Computed values

Within r2SCAN, Co<sub>2</sub>B (dicobalt boride) (I4/mcm, #140) is found to have an imaginary part of the interband dielectric function at 3 eV of 21 and an imaginary part of the interband dielectric function at 5 eV of 7.7.